First-principles data

PBEsol predicts that the neutral v_P defect in wurtzite AlP (36-atom host supercell, P-rich regime) (remark: doubtful) has a formation energy of 3.94 eV. PET-OMat-S+D3(BJ) (machine-learned potential) predicts that the neutral Te_Sb defect (site 2 of 5) in BiSb₅Se₃Te₆ in P1 (30-atom host supercell, chemical potentials taken from the elemental phases) has a formation energy of 0.80 eV.